dissociative ionization of gaseous Nb(SiH3)F4 by electron impact to give NbF4 + SiH3⁺ + 2 e⁻ was studied in r2SCAN-D4//ωB97X-D3(BJ) (remark: not checked against measurements), where its thermochemical threshold energy at 0 K equals 10.13 eV.